DFT results

Q: What does RPBE give for In in fcc Cu: grain-boundary diffusion, Σ9 (221)[1-10] symmetric tilt (remark: the same calculation in r2SCAN missed its lab check; may depend on the cell's width)?
A: The Em(In_Cu–V_Cu) along [11-4] is 1.11 eV and the In interstitial(cy) migration barrier along [11-4] is 0.64 eV.